We ran DFT-LDA on a neutral Ga-on-Te antisite (site 4 of 4) in InGa4Te7 (Pmn21) (24-atom cell, from the pure elements) (remark: doubtful: it includes the strain energy of another functional's geometry) and found that its formation energy is 0.90 eV.

When neutral antisite scandium on the zirconium sublattice in ZnZrSc2 (P4/mmm) (relative to the pure elements, supercell of 32 atoms) is calculated with r2SCAN meta-GGA, the formation energy is 0.10 eV.

When a neutral chlorine-site vacancy in CsClF2 (R-3m) (32-atom supercell) is calculated with HLE17, the net spin moment of the cell is 1 μB and the largest spin moment on one atom is 0.294 μB.

We ran r2SCAN meta-GGA on a substitutional gallium impurity at the cobalt site (site 2 of 2) in Al5Co4Ti (P4/mmm) (1/16 substitution) and found that its density of states within about 0.4 eV of the Fermi level is 0.534 states/eV per atom.

When the (11-20) surface of KCs2I3 (P-3m1) (t_film = 10.5 Å) is calculated with HSE12 (remark: doubtful: it includes the strain energy of another functional's geometry), the surface energy is 0.14 J/m².

We ran DFT-LDA on the (10-10) surface of Al5Co (P-3m1) (t_film = 9.7 Å) and found that its density of states within about 0.2 eV of the Fermi level is 0.604 states/eV per atom and its largest spin moment on one atom is 0.000 μB.

When Cr substituting for Sn in Ba3Sn2O7 (I4/mmm) (1 in 4) is calculated with DD-r2SCANH, the net spin moment of the cell is 2 μB.

When the (010) surface of BeCs2O2 (C2/m) (t_film = 5.9 Å) is calculated with HSE06 hybrid DFT, the surface energy is 0.10 J/m².

When a neutral chromium-site vacancy (14-fold site) in Cr3Ta13 (Amm2) (Ta-rich limit, 32-atom supercell) is calculated with r2SCAN meta-GGA, the formation energy is 3.11 eV.

When VNb2C2 (C2/m) is calculated with r2SCAN meta-GGA, the lattice constant a is 9.780 Å, the lattice constant b is 4.513 Å, the lattice constant c is 6.031 Å, the density is 7.091 g/cm³, the mean distance to the nearest neighbour is 2.048 Å and the β of the conventional cell is 113.4 °.

When the (11-20) surface of K2FrH3 (P-3m1) (t_film = 6.2 Å) is calculated with DFT (PBEsol), the ionization energy is 3.14 eV.

When ordered Hf2.5Ti0.5Si2 (P4/m) is calculated with DFT-LDA, the calculated band gap is 0.00 eV.

When a substitutional calcium impurity at the tin site in Sn2Ru (I4/mcm) (1/16 substitution) is calculated with HSE06 hybrid DFT (remark: doubtful: it includes the strain energy of another functional's geometry), the substitution energy is -0.35 eV.

We ran rev-vdW-DF2 on the (001) surface of Rh3W (Pmmn) (t_film = 9.5 Å) (remark: doubtful: it includes the strain energy of another functional's geometry) and found that its surface energy is 2.85 J/m².

When the (100) surface of InY4Se3 (I4/mmm) (t_film = 8.7 Å) is calculated with DFT (PBEsol) (remark: doubtful), the density of states within about 0.2 eV of the Fermi level is 0.377 states/eV per atom.

We ran HSE06 hybrid DFT on a (110) film of ZrTiCu (about 9 Å thick) and found that its work function is 3.95 eV.

When the (111) surface of Ir6Zr2B (Fm-3m) (t_film = 13.9 Å) is calculated with r2SCAN+SOC, the work function is 5.25 eV.

When the (100) surface of ordered AlP0.2Sb0.8 (I-4) (t_film = 14.2 Å) is calculated with DFT (PBEsol), the electron affinity is 4.43 eV.

When a neutral Mg vacancy (9-fold site) in MgCuAs (Pnma) (48-atom cell) is calculated with r2SCAN meta-GGA, the calculated gap between filled and empty levels is 0.000 eV.

When a substitutional gold impurity at the copper site (next to 5 In and 9 Ni) in In4Cu3Ni5 (P3m1) (1/9 substitution) is calculated with GAM (remark: doubtful: it includes the strain energy of another functional's geometry), the substitution energy is 0.29 eV.

When the (010) surface of GaRhYCa (Amm2) (t_film = 4.0 Å) is calculated with DFT (PBEsol), the work function is 2.82 eV.

When Al6C3N2 (R-3m) is calculated with PBEsol+D3(BJ), the calculated gap between filled and empty levels is 0.000 eV.

When a substitutional rhenium impurity at the aluminum site (site 3 of 3) in Al4CO4 (aluminium tetraoxycarbide) (Cmc21) (1/16 substitution) is calculated with HSE06 hybrid DFT, the lattice constant a is 5.765 Å, the lattice constant b is 8.598 Å, the lattice constant c is 9.145 Å, the mean distance from the doped site to its 4 nearest neighbours is 2.020 Å and the change in volume per atom is 1.631 %.

We ran r2SCAN meta-GGA on Pt4Ni4Fe (I4/mmm) and found that its calculated band gap is 0.00 eV.

When MnS6F2 (C2/m) is calculated with rVV10 (remark: not the ground state; without LO-TO splitting), the highest zone-center phonon is 456 cm⁻¹.

We ran AM05 on a substitutional tin impurity at the germanium site (site 1 of 2) in La8Ge5Te (I-4) (1/10 substitution) (remark: doubtful: it includes the strain energy of another functional's geometry) and found that its substitution energy is 0.26 eV.

We ran HSE06 hybrid DFT on a substitutional arsenic impurity at the sulfur site (site 3 of 3) in AlNiY3S7 (P63) (1/14 substitution) (remark: doubtful) and found that its calculated widest gap near the Fermi level is 1.289 eV.

We ran HSE06 hybrid DFT on a neutral Sc vacancy (site 1 of 3) in Y3Sc5N8 (C2/m) (32-atom cell) and found that its calculated widest gap near the Fermi level is 0.555 eV, its calculated gap between filled and empty levels is 0.000 eV, its net spin moment of the cell is 3 μB and its largest spin moment on one atom is 0.423 μB.

When HfCuInS3 (P21/m) is calculated with HSE06 hybrid DFT, the calculated band gap is 1.35 eV.

We ran MGGAC on a neutral Ga vacancy (6-fold site) in In3Ga3S8 (Imm2) (28-atom cell) and found that its density of states within about 0.4 eV of the Fermi level is 0.093 states/eV per atom.

We ran HSE06 hybrid DFT on the (100) surface of Sc4CS3 (I4/mmm) (t_film = 7.6 Å) and found that its calculated band gap is 0.00 eV.

When a substitutional silicon impurity at the phosphorus site in ferroelectric monobasic potassium phosphate (1/4 substitution) is calculated with TASK, the net spin moment of the cell is 1 μB and the largest spin moment on one atom is 0.425 μB.